Computed values

## La<sub>4</sub>ThSb<sub>5</sub> (310) (space group I4/m)
r2SCAN results
electron work function: 3.45 eV

## CsKTe (space group P4/nmm)
r²SCAN+rVV10 results
largest principal value of the r2SCAN BTE lattice thermal conductivity tensor at 300 K: 0.96 W/m·K